Calculated properties

PZT 75/25 (Pm, No. 6)
functional: r2SCAN
optical dielectric constant: 5.64
ionic dielectric constant ε_ion: 58.2
index of refraction: 2.37
double refraction: 0.075
reflectance in the transparent region below the gap: 0.166
electronic polarisability: 41.2 Å³ per formula unit

CaFe3O5 (Cmcm, No. 63)
functional: HSE06
optical dielectric constant: 5.37
index of refraction: 2.32
double refraction: 0.043
reflectance in the transparent region below the gap: 0.158
electronic polarisability: 13.7 Å³ per formula unit

Al5C3N (P63/mmc, No. 194)
functional: r2SCAN
optical dielectric constant: 6.51
ionic dielectric constant ε_ion: 10.9
index of refraction: 2.55
double refraction: 0.139
reflectance in the transparent region below the gap: 0.191
electronic polarisability: 15.4 Å³ per formula unit

K3NaW2O8 (C2/c, No. 15)
functional: r2SCAN
optical dielectric constant: 2.59
ionic dielectric constant ε_ion: 4.57
index of refraction: 1.61
double refraction: 0.025
reflectance in the transparent region below the gap: 0.055
electronic polarisability: 19.8 Å³ per formula unit

SrCuScSe3 (P21/m, No. 11)
functional: r2SCAN
optical dielectric constant: 7.28
ionic dielectric constant ε_ion: 8.58
index of refraction: 2.70
double refraction: 0.369
reflectance in the transparent region below the gap: 0.211
electronic polarisability: 22.8 Å³ per formula unit

GeSi3 (P-4m2, No. 115)
functional: r2SCAN
optical dielectric constant: 12.3
ionic dielectric constant ε_ion: 0.00
index of refraction: 3.51
double refraction: 0.001
reflectance in the transparent region below the gap: 0.310
electronic polarisability: 15.6 Å³ per formula unit

LaAgSeS (R-3m, No. 166)
functional: HSE06
optical dielectric constant: 6.82
index of refraction: 2.61
double refraction: 0.027
reflectance in the transparent region below the gap: 0.199
electronic polarisability: 15.9 Å³ per formula unit

alpha-bismuth trioxide
functional: r2SCAN
optical dielectric constant: 5.92
ionic dielectric constant ε_ion: 25.9
index of refraction: 2.43
double refraction: 0.161
reflectance in the transparent region below the gap: 0.174
electronic polarisability: 12.4 Å³ per formula unit
experimental value: refractive index 2.42 (α (bismite), at 589 nm)